Computed values

ordered ZrSe$_{1.5}$Te$_{0.5}$ [P3m1], cell parameters taken from W$_2$Se$_3$Te by r2SCAN+D3(BJ) -> calculated band gap 0.00 eV
Y2Sc2InN5 [R3m] by PET-OMat-S+D3(BJ) (machine-learned potential) -> lowest optical phonon at the zone centre (negative if imaginary) 86.52 cm⁻¹
CdSnMgO$_3$ [Pmm2] by PBEsol -> electron effective mass 0.38 m_e
CsKAgGaCl6 [P42/mmc] by PET-OMat-S (machine-learned potential) -> lowest optical phonon at the zone centre (negative if imaginary) -114.1 cm⁻¹
SbVF8 [C2/m], on the lattice of SbTaF8 by PBE+D3(BJ) -> magnetic moment 0.05 μB/atom
ordered CdS$_{0.5}$Se$_{0.25}$Te$_{0.25}$ [P3m1] by PBE (remark: without LO-TO splitting) -> highest zone-center phonon 271 cm-1
monoclinic Ti2WNbO8 [Cm, #8], (001) biaxial strain, ε = +0.5% by CHGNet 0.3.0 (machine-learned potential) -> energy relative to the unstrained cell 0.392 meV/atom, mean in-plane stress, positive in tension 0.984 GPa
V$_2$FeAu [P4/mmm], P = 16 GPa by PBEsol -> density of states within about 0.2 eV of the Fermi level 1.310 states/eV per atom, mean Fermi velocity 2.635 10⁵ m/s, spin polarisation near the Fermi level 9.32 %, largest spin moment on one atom 0.772 μB